Calculated properties

With HSE06, we obtain for chernovite-(Y) (YAsO$_{4}$) a calculated E$_{g}$ of 6.2 eV. Calculations on NaLiS in P4/nmm, tetragonal with HSE06+D3 yield a calculated E$_{g}$ of 4.7 eV.